Computed values

Rb<sub>2</sub>SnBrI<sub>3</sub> [I4mm], on the lattice of Cs2SnBrI3
functional: DFT-HSE06
calculated E<sub>g</sub>: 1.40 eV

AgIrS<sub>2</sub> [P-3m1], on the lattice of NaIrS2
functional: evGW0@PBEsol
calculated E<sub>g</sub>: 0.85 eV

YLuN<sub>2</sub> [P-3m1], +2.4% biaxial strain in the (0001) plane
functional: SCAN0
calculated E<sub>g</sub>: 1.89 eV

ordered Ga<sub>0.625</sub>Al<sub>0.375</sub>P [Amm2], -1% uniaxial strain along [001]
functional: DFT-HSE06
calculated E<sub>g</sub>: 2.20 eV

orthorhombic NbWCu₂Al₄ [#21], C222 ordered phase
functional: r2SCAN+SOC
calculated E<sub>g</sub>: 0.00 eV

In2Ga3As5 [Imm2], +1% biaxial strain in the (001) plane
functional: revPBE0
calculated E<sub>g</sub>: 1.25 eV
measured: Ga0.6In0.4As (alloy, F-43m): band gap = 0.9 eV (polycrystal, direct, n-type, extrapolated to 0 K, optical absorption)

Cd2GaBiO6 [R3], on the lattice of Mg2GaBiO6
functional: DFT-r2SCAN
calculated E<sub>g</sub>: 1.12 eV

Pb4BiSbBr2 [P-1]
functional: DFT-HSE06
calculated E<sub>g</sub>: 0.00 eV

ordered Zn<sub>0.4</sub>Hg<sub>0.6</sub>Te [I-4m2], on the lattice of Cd2Hg3Te5
functional: DFT-HSE06
calculated E<sub>g</sub>: 0.50 eV

C<sub>3</sub>H<sub>12</sub>GaN [R3m]
functional: HSE06+D3
calculated E<sub>g</sub>: 6.85 eV

CuAs<sub>2</sub>O<sub>6</sub> [P-1], -2.4% uniaxial strain along [010], other dimensions held
functional: HSE06+D3
calculated E<sub>g</sub>: 3.97 eV

IrSn<sub>2</sub> [Fm-3m], +1.6% biaxial strain in the (001) plane, other dimensions held
functional: DFT-HSE06
calculated E<sub>g</sub>: 0.00 eV
measured: unstrained IrSn2 (Fm-3m): band gap = 0 eV (a metal, no gap)